Task: estimate the DFT-LDA result for Ge5S6 [C2/m, #12].
Answer: theoretical band-gap energy 0.00 eV